First-principles data

DFT-r2SCAN predicts that ZrTiO4 (I4_1md) has a Ti quadrupolar coupling magnitude of 23.4 MHz and a highest nuclear quadrupole resonance frequency of titanium of 4.82 MHz. DFT-r2SCAN predicts that YCoRuB2 (I-4m2) has a calculated energy band gap of 0.00 eV. DFT-r2SCAN gives Ni9Pt2Cu (P4/mmm) an EFG V_zz (Cu) of 1.19 ×10²¹ V/m², an EFG asymmetry parameter η at the Cu site of 0.00, a Cu quadrupolar coupling magnitude of 6.35 MHz and a highest nuclear quadrupole resonance frequency of copper of 3.18 MHz. r2SCAN+U+rVV10 predicts that HgFeBrF4 (C2/m) has a hole effective mass along the c axis of 0.49 m0. DFT-r2SCAN predicts that Ti2Se (C2/m) has a number of electrons in occupied 3d states per Ti atom of 3.0, an E_F-referenced center of mass of the occupied Ti 3d partial DOS of -1.52 eV, a number of electrons in occupied 4p states per Se atom of 4.6 and an E_F-referenced center of mass of the occupied Se 4p partial DOS of -4.64 eV. DFT-r2SCAN predicts that Hf2FePt (P4/mmm) has an optical reflectivity R at 450 nm of 47 %, an optical reflectivity R at 550 nm of 49 %, an optical reflectivity R at 633 nm of 49 % and an optical reflectivity R at 650 nm of 49 %. r2SCAN+U gives K2Cu2NiF6 (C2/m) a VB1–VB2 splitting in the spin channel of the VBM of 0.00 eV. r2SCAN+rVV10 gives the 237Np nuclear gamma resonance (NGR) spectrum of K3Ac2NpS6 (C2/m) a chemical isomer shift of neptunium with respect to NpAl2 of 24 mm/s. DFT-r2SCAN predicts that LaAu2GaAl (P4/nmm) has an elastic shear modulus of 38.2 GPa, a Young's modulus of 102 GPa, a lateral contraction ratio ν of 0.33, a volumetric mass density of 10 g/cc, a B of 103 GPa and an A^U of 0.56. DFT-r2SCAN gives Gd6MoO12 (R-3) an EFG V_zz (Gd) of -25.5 ×10²¹ V/m², an EFG asymmetry parameter η at the Gd site of 0.40, a Gd quadrupolar coupling magnitude of 785 MHz, a highest nuclear quadrupole resonance frequency of gadolinium of 403 MHz, an EFG V_zz (Mo) of 6.09 ×10²¹ V/m² and an EFG asymmetry parameter η at the Mo site of 0.00. DFT-r2SCAN gives NaRu2P2 (I4/mmm) an imaginary part of the dielectric constant due to interband transitions at 0.5 eV of 26, an imaginary part of the dielectric constant due to interband transitions at 0.75 eV of 14, an imaginary part of the dielectric constant due to interband transitions at 1 eV of 12, an imaginary part of the dielectric constant due to interband transitions at 1.25 eV of 14, an imaginary part of the dielectric constant due to interband transitions at 1.5 eV of 14 and an imaginary part of the dielectric constant due to interband transitions at 2 eV of 12. DFT-r2SCAN predicts that the 121Sb nuclear gamma resonance (NGR) spectrum of AlZrSbO6 (P4_2nm) has a chemical isomer shift of antimony with respect to InSb of 8.43 mm/s, a Mössbauer quadrupole coupling of antimony of 2.00 mm/s, an EFG V_zz (Sb) of -4.57 ×10²¹ V/m² and an EFG asymmetry parameter η at the Sb site of 0.24. DFT-r2SCAN gives SrPdAl9 (P6_3/mmc) an EFG V_zz (Sr) of -1.72 ×10²¹ V/m², an EFG asymmetry parameter η at the Sr site of 0.00, a Sr quadrupolar coupling magnitude of 12.7 MHz, a highest nuclear quadrupole resonance frequency of strontium of 2.12 MHz, an EFG V_zz (Pd) of -1.13 ×10²¹ V/m² and an EFG asymmetry parameter η at the Pd site of 0.00. DFT-r2SCAN predicts that MgRuSbO6 (P42nm) has a volume of 11.0 Å^3/atom. DFT-r2SCAN predicts that La6Rh3Ag (P21/m) has a lanthanum 5d density of states at the Fermi energy per eV per lanthanum atom of 0.67, a lanthanum 4f density of states at the Fermi energy per eV per lanthanum atom of 0.061, a rhodium 4d density of states at the Fermi energy per eV per rhodium atom of 0.10 and a silver 4d density of states at the Fermi energy per eV per silver atom of 0.027. DFT-r2SCAN predicts that Hf6ZnSn2 (P-62m) has a nearest-neighbour Hf–Zn distance of 2.66 Å and a nearest-neighbour Hf–Sn distance of 2.95 Å.